Formula; Symmetry; Method; Result
Tl2Co3F8; C2/m; r2SCAN+U+rVV10; "number of electrons in occupied 2p states per F atom 5.7; F 2p-band center vs. VBM (occupied states) -4.20 eV"
K3Ca2US6; C2/m; r2SCAN+rVV10; "number of electrons in occupied 3p states per K atom 6.0; K 3p-band center vs. VBM (occupied states) -13.12 eV; number of electrons in occupied 6d states per U atom 2.7; number of electrons in occupied 5f states per U atom 2.8; U 5f-band center vs. VBM (occupied states) -0.84 eV; number of electrons in occupied 3p states per S atom 5.0"
MgNiZn3; P1; r2SCAN; "number of electrons in occupied 3d states per Ni atom 9.1; DOS-weighted average of E − E_F over occupied Ni 3d states -1.64 eV; number of electrons in occupied 3d states per Zn atom 10; DOS-weighted average of E − E_F over occupied Zn 3d states -7.71 eV"
V2CuGa; Pmmm; r2SCAN; "number of electrons in occupied 4p states per Ga atom 2.6; DOS-weighted average of E − E_F over occupied Ga 4p states -3.51 eV"